At the r2SCAN meta-GGA level, a neutral Fe-site vacancy (V_Fe) (site 4 of 4) in Fe-Ni compound Fe15Ni in Pm-3m (cell size N_atoms = 32) (remark: doubtful) shows a net magnetic moment of the simulation cell (spin only) of 79.74 Bohr magnetons.
According to GGA-PBEsol, a Fe atom occupying a Hg lattice site (Fe_Hg) in Cu2HgSiSe4 in Pmn2_1 (1/4 substitution) has a net magnetic moment of the simulation cell (spin only) of 4 Bohr magnetons and a maximum site-projected spin moment of 3.082 Bohr magnetons.